DFT results

| Crystal | Method | d$_{TS}$(ad–Te), shortest, lowest-barrier hop [Å] | Elevation above the unadsorbed surface's outermost atom at the activated state of the easiest hop [Å] | q$_{Bader}$ at the saddle point of the easiest hop [e] | Adatom spin moment magnitude (Hirshfeld) at the lowest-barrier hopping saddle point [μB] |
|---|---|---|---|---|---|
| Au_1 on monolayer MoTe$_2$ | r2SCAN+rVV10 | 2.78 | 2.02 | -0.23 | 0.48 |